According to RPBE, H diffusion along the Σ7 (21-30)[0001] symmetric tilt grain boundary in hcp Ru (remark: the same calculation in r2SCAN missed its lab check) has an energy of substitutional H relative to the lowest-energy H configuration there of 0.96 eV and an E(H_i) − E(most stable H state there) of 0.00 eV.
At the RPBE level, H diffusion along the coincidence interface of Mo(110) with Ru(0001) (matched at 15:16 surface cells, rotated by 24.7°, Ru strained by 3% and 0.9%) (remark: the same calculation in r2SCAN missed its lab check; an idealized interface) shows an energy of substitutional H relative to the lowest-energy H configuration there of 1.31 eV and an E(H_i) − E(most stable H state there) of 0.00 eV.